{"compound": "CsNi(SCN)3", "space_group": "P21/c, No. 14", "method": "r2SCAN+rVV10", "total magnetic moment per atom [μB per atom]": 0.0}
{"compound": "GdPdIn", "space_group": "P-62m, No. 189", "method": "DFT (r2SCAN)", "total magnetic moment per atom [μB per atom]": 2.5}
{"compound": "BaMgPF", "space_group": "P4/nmm", "method": "DFT (r2SCAN)", "total magnetic moment per atom [μB per atom]": 0.0}
{"compound": "theta-CuGa2", "space_group": "P4/mmm, No. 123", "method": "DFT (r2SCAN)", "total magnetic moment per atom [μB per atom]": 0.0}
{"compound": "Li6Mn15O32", "space_group": "C2/m, No. 12", "method": "r2SCAN+U", "total magnetic moment per atom [μB per atom]": 0.7}
{"compound": "Nb5Mo3", "space_group": "P4/mmm, No. 123", "method": "DFT (r2SCAN)", "total magnetic moment per atom [μB per atom]": 0.0}
{"compound": "Pb15MgO16", "space_group": "Cm, No. 8", "method": "HSE06+D3", "total magnetic moment per atom [μB per atom]": 0.0}
{"compound": "zinc pyroarsenate", "space_group": "C2/m, No. 12", "method": "hybrid DFT (HSE06)", "total magnetic moment per atom [μB per atom]": 0.0}
{"compound": "zirconium molybdate", "space_group": "C2/m, No. 12", "method": "vdW-DF-cx", "total magnetic moment per atom [μB per atom]": 0.0}
{"compound": "ZnInGeAs3", "space_group": "I-42d, No. 122", "method": "DFT (r2SCAN)", "total magnetic moment per atom [μB per atom]": 0.0}
{"compound": "Ti2VO4", "space_group": "C2/m, No. 12", "method": "r2SCAN+U", "remark": "the magnetic order is undecided", "total magnetic moment per atom [μB per atom]": 0.7}
{"compound": "La2SnAs", "space_group": "Cmcm, No. 63", "method": "DFT (r2SCAN)", "total magnetic moment per atom [μB per atom]": 0.0}